PBE gives the (010) surface of TaNbO5 [P21/m] (5.7 Å film) an E_vac − E_CBM of 3.79 eV.